[PBE0-D3(BJ)//ωB97X-D3(BJ)] the gas-phase dissociative electron attachment e⁻ + Nb(NtBu)H3 → Nb(NtBu)H2⁻ + H (remark: not checked against measurements): thermodynamic threshold energy at 0 K = 1.85 eV
[r2SCAN-D4//ωB97X-D3(BJ)] the gas-phase dissociative electron attachment e⁻ + CHBrI → CHI⁻ + Br (remark: not checked against measurements): thermodynamic threshold energy at 0 K = 1.42 eV
[PBE0-D3(BJ)//ωB97X-D3(BJ)] gas-phase ion-pair formation e⁻ + SiMe2(NEt2) → SiMe(NEt2)⁺ + CH3⁻ + e⁻ (remark: not checked against measurements): thermodynamic threshold energy at 0 K = 9.44 eV
[r2SCAN-D4//ωB97X-D3(BJ)] gas-phase dissociative ionization e⁻ + SiMe(OH)2 → SiMe(OH) + OH⁺ + 2 e⁻ (remark: not checked against measurements): thermodynamic threshold energy at 0 K = 17.10 eV
[r2SCAN-D4//ωB97X-D3(BJ)] gas-phase dissociative ionization e⁻ + AlMePh → AlMe⁺ + Ph + 2 e⁻ (remark: not checked against measurements): thermodynamic threshold energy at 0 K = 9.97 eV
[r2SCAN-D4//ωB97X-D3(BJ)] gas-phase ion-pair formation e⁻ + SiMe2(OSiMe3)2 → (CH3)3SiOSi(CH3)2OSi(CH2)(CH3)2⁺ (rearranged) + H⁻ + e⁻, parent molecule: octamethyltrisiloxane (remark: not checked against measurements): thermodynamic threshold energy at 0 K = 9.38 eV
[ωB97M-V//ωB97X-D3(BJ)] gas-phase dissociative ionization e⁻ + AlMe3(OMe2) → AlMe2(OMe2) + CH3⁺ + 2 e⁻ (remark: not checked against measurements): thermodynamic threshold energy at 0 K = 13.56 eV
[B2GP-PLYP-D3(BJ)//ωB97X-D3(BJ)] gas-phase dissociative attachment (e + CH2FCHF2 → F + CHF2CH2⁻, anion made up of weakly associated fragments), parent molecule: 1,1,2-trifluoroethane (remark: not checked against measurements): thermodynamic threshold energy at 0 K = 2.74 eV